DFT results

CsCuClBr (space group Cmcm); r²SCAN; electron effective mass m*: 0.34 m0
Mg2CdHgZn2Te6 (space group P2); DFT-LDA (remark: doubtful: the cell isn't fully relaxed); electron effective mass m*: 0.06 m0